Simulation summary

TS1 for Ge–O cleavage by HF in the GeO$_{2}$ cluster model Ge(OH)$_{3}$-OGe(OH)$_{3}$ in aqueous solution, 1 further explicit water, etchant at 1 mol/L, associative path; at this point: Ge-F forms and H transfer; B3LYP-D4/C-PCM; Ge-O distance (bond to the leaving group) 1.794 Å; magnitude of the imaginary frequency 162 cm-1; Ge-F distance (forming bond) 2.287 Å; angle between the forming bond and the bond to the leaving group 81 degrees
second transition state in the aqueous cleavage of the Ge-O bond of Ge(OH)3-OSiH3 (a cluster model of SiGe's oxide) by oxalic acid, 3 further explicit waters, etchant at 1 mol/L, associative path; at this point: H transfer; B3LYP-D4/C-PCM; Ge-O distance (bond to the leaving group) 1.818 Å; magnitude of the imaginary frequency 557 cm-1
second transition state in the aqueous cleavage of the Ge-O bond of Ge(OH)3-OSiH3 (a cluster model of SiGe's oxide) by H3PO4, 1 further explicit water, etchant at 1 mol/L, associative path; at this point: H transfer; B3LYP-D4/C-PCM; Ge-O distance (bond to the leaving group) 1.961 Å; magnitude of the imaginary frequency 489 cm-1
reaction of GeH$_{3}$OH with H$_{2}$O to form GeH$_{2}$(OH)$_{2}$ and H$_{2}$ in the gas phase; ωB97X-D3(BJ); Ge-O distance (new bond in the first product) 1.78 Å; Ge-O Mayer bond order (new bond in the first product) 1.07; Hirshfeld charge on the Ge in the first product 0.48 e; H-H distance (new bond in the second product) 0.76 Å; H-H Mayer bond order (new bond in the second product) 1.00
first transition state in the aqueous cleavage of the Ge-O bond of Ge(GeH3)2(OH)-OGeH3 (a cluster model of germanium's native oxide) by OH⁻, 3 further explicit waters, etchant at 1 mol/L, associative path; at this point: Ge-O forms and H transfer; B3LYP-D4/C-PCM; Ge-O distance (bond to the leaving group) 1.858 Å; magnitude of the imaginary frequency 586 cm-1; Ge-O distance (forming bond) 2.743 Å; angle between the forming bond and the bond to the leaving group 179 degrees
first transition state in the aqueous cleavage of the Ge-O bond of Ge(OH)3-OSiH3 (a cluster model of SiGe's oxide) by H3PO4, 2 further explicit waters, etchant at 1 mol/L, associative path; at this point: Ge-O forms; B3LYP-D4/C-PCM; Ge-O distance (bond to the leaving group) 1.782 Å; magnitude of the imaginary frequency 66 cm-1; Ge-O distance (forming bond) 2.559 Å; angle between the forming bond and the bond to the leaving group 176 degrees
Ge(OH)$_{3}$-OGe(OH)$_{3}$ (GeO$_{2}$ cluster model) + F⁻ at TS1 of aqueous Ge-O bond cleavage, no further explicit waters, etchant at 1 mol/L, associative path; at this point: Ge-F forms; B3LYP-D4/C-PCM; Ge-O distance (bond to the leaving group) 1.783 Å; magnitude of the imaginary frequency 121 cm-1; Ge-F distance (forming bond) 2.477 Å; angle between the forming bond and the bond to the leaving group 86 degrees
the second transition state in the aqueous cleavage of the Ge-O bond of GeH(SiH3)2-OH (a cluster model of SiGe) by HF2⁻, 3 further explicit waters, etchant at 1 mol/L, associative path; at this point: 2 H transfers; B3LYP-D4/C-PCM; Ge-O distance (bond to the leaving group) 2.035 Å; magnitude of the imaginary frequency 821 cm-1
Ge(OH)$_{3}$-OGe(OH)$_{3}$ cluster model of GeO$_{2}$ at the first transition state of germanium–oxygen bond scission by HF$_{2}$⁻ in water, 1 further explicit water, etchant at 1 mol/L, associative path; at this point: Ge-F forms; B3LYP-D4/C-PCM; Ge-O distance (bond to the leaving group) 1.778 Å; magnitude of the imaginary frequency 110 cm-1; Ge-F distance (forming bond) 2.385 Å; angle between the forming bond and the bond to the leaving group 84 degrees
Ge(OGeH$_{3}$)$_{2}$(OH)-OGeH$_{3}$ cluster model of GeO$_{2}$ at the first transition state of germanium–oxygen bond scission by HF$_{2}$⁻ in water, 3 further explicit waters, etchant at 1 mol/L, associative path; at this point: Ge-F forms; B3LYP-D4/C-PCM; Ge-O distance (bond to the leaving group) 1.761 Å; magnitude of the imaginary frequency 84 cm-1; Ge-F distance (forming bond) 2.484 Å; angle between the forming bond and the bond to the leaving group 81 degrees
third transition structure of acid hydrolysis by H$_{3}$O⁺ of the Ge-O bond of Ge(OGeH$_{3}$)(OH)$_{2}$-OGeH$_{3}$ (GeO$_{2}$ cluster model) in water, 3 further explicit waters, etchant at 1 mol/L, associative path; at this point: Ge-O breaks; B3LYP-D4/C-PCM; Ge-O distance (bond to the leaving group) 2.376 Å; magnitude of the imaginary frequency 87 cm-1
second transition state in the aqueous cleavage of the Ge-O bond of GeF3-OSi(OH)3 (a cluster model of a silicate of Ge) by OH⁻, 3 further explicit waters, etchant at 1 mol/L, associative path; at this point: 2 H transfers; B3LYP-D4/C-PCM; Ge-O distance (bond to the leaving group) 1.762 Å; magnitude of the imaginary frequency 793 cm-1